An N atom (in C10H24N3O3W; bonded to 2 C and W) of the adsorbed product of the step O-W(NtBu)2(NMe2)* + O3 → O-W(NtBu)2(NMeCH2-OOOH)* (earlier: W(NtBu)2(NMe2)2 binds at O-H and loses NMe2 as HNMe2) on (101) surface of α-cristobalite SiO₂ with a single-silanol density of 4.9 nm⁻² (surface coverage 0.61 nm⁻²) was studied in HSE06 ΔSCF on r2SCAN+rVV10 geometries (remark: its lab check passed, but had no case like this; the product may have lower forms), where its core-level N 1s binding energy (from the vacuum level of the adsorbate-free surface, calibrated to one measured line) equals 404.27 eV.

Within HSE06 ΔSCF on r2SCAN+rVV10 geometries, an N atom (in C4H12N2Sb; bonded to 2 C and Sb; one of 2 alike) of the adsorbed product of the step N-H* + Sb(NMe2)3 → N-Sb(NMe2)2* + HNMe2 on β-Si3N4(0001) with 6.0 NH2 and 6.0 NH per nm² (coverage 0.67 per nm²) (remark: its lab check passed, but had no case like this; the product may have lower forms; less sure, as electrons probably drifted into a level that the hole pulls down) is found to have a core-level N 1s binding energy (from the vacuum level of the adsorbate-free surface, calibrated to one measured line) of 402.25 eV and a core-level N 1s binding-energy shift (relative to the substrate's own line) of 1.81 eV.

Within PBEsol ΔSCF on r2SCAN+rVV10 geometries, an N atom (bonded to 2 C and Si) of intact adsorbed SiH2(NEt2)2 on bare NiSi(010), in the setting Pnma, whose b is the shortest axis (coverage 0.44 per nm²) (remark: its lab check passed, but had no case like this; the thin slab distorts; the surface is metastable, as it has a lower form) is found to have a core-level N 1s binding energy (from the Fermi level, calibrated to one measured line) of 398.82 eV.

Within HSE06 ΔSCF on r2SCAN+rVV10 geometries, an N atom (in F2N; bonded to 2 F, and to Ge of the surface) of reacted NF3 (split into F2N (on Ge) and F (on Ge)) on Ge(100)-(2×1) slab with one OH at the same end of every dimer in a row and one H at the opposite end (surface coverage 0.78 nm⁻²) (remark: other products may be lower; less sure, as electrons probably drifted into a level that the hole pulls down) is found to have a core-level N 1s binding energy (from the vacuum level of the adsorbate-free surface, calibrated to one measured line) of 407.19 eV.